According to HISS, a Ga dangling bond with three N back-bonds plus an added S atom near the interface between SiO2 and the polar faces of GaN (0.7 Å deep in GaN, interface 1, Ga-face (0001) GaN/SiO2) (remark: one site in one model; one charge is only metastable; a lower structure may be missing; the passivant also bonds to other atoms; the passivant doesn't stay bonded at the defect; the defect moves or rebonds away from this site; includes a wider rearrangement of the stack; its rebonding leaves an atom further out short of a bond; its depth differs with its charge; the same calculation in HSE06 missed its lab check) has a +4/+3 trap level above the GaN valence band edge of -2.04 eV.
At the r²SCAN level, a V_N–F complex near the Si3N4/polar GaN interface (6.0 Å deep in GaN, interface 2, N-face (000-1) GaN/Si3N4) (remark: one site in one model; the same calculation in HSE06 missed its lab check) shows a +2/0 trap level above the GaN valence band edge of 2.02 eV.
At the HSE level, C on N's site with added H near the interface of Al2O3 on GaN(0001) (4.1 Å deep in GaN, interface 1, Ga-face (0001) GaN/Al2O3) (remark: one site in one model; one charge is only metastable; this method missed its lab check) shows a +1/0 trap level above the GaN valence band edge of -0.08 eV.
According to HISS, an Al vacancy near the interface of pseudomorphic Al0.5Ga0.5N on GaN(0001) (GaN (000-1) N-face against Al0.5Ga0.5N, interface 2, 6.0 Å into Al0.5Ga0.5N, site bonded to 4 N) (remark: one site in one model; a metastable level in HSE06; the defect moves or rebonds away from this site; a broken-symmetry spin state; the same calculation in HSE06 missed its lab check) has a +2/+1 trap level above the GaN valence band edge of 0.35 eV.